compound & symmetry & functional & transverse speed of sound in a polycrystal [km/s] & elastic Debye temperature [K] \\
\hline
GaAl$_{3}$AsP$_{2}$Bi & Cm, no. 8 & HISS & 3.223 & 373.3 \\
Ti3Fe2Ru4Si3 & Imm2 & SevenNet-l3i5 (machine-learned potential) & 2.591 & 370.9 \\
ordered Mg$_{0.4}$Cd$_{0.6}$Se$_{0.1}$S$_{0.3}$Te$_{0.6}$ & C2, no. 5 & SevenNet-0 (machine-learned potential) & 1.645 & 174.4 \\
Ir$_{6}$Zn$_{3}$AlGa$_{2}$ & Cmmm, no. 65 & SevenNet-0 (machine-learned potential) & 1.563 & 218.4 \\
La$_{4}$B$_{2}$O$_{3}$N$_{2}$ & Cm, no. 8 & SevenNet-l3i5 (machine-learned potential) & 2.647 & 361.9 \\
ordered ScHf$_{1.5}$Zr$_{0.5}$Al$_{3}$ & Imm2, no. 44 & PET-OMAD-S (machine-learned potential) & 2.862 & 357.7 \\
Mg$_{4}$Mn$_{3}$CdS$_{4}$Te$_{4}$ & Cm, no. 8 & SevenNet-0 (machine-learned potential) & 1.735 & 192.3 \\
Cd$_{4}$O$_{2}$SeS & I-4, no. 82 & MACE-MPA-0 (machine-learned potential) & 1.742 & 210.4 \\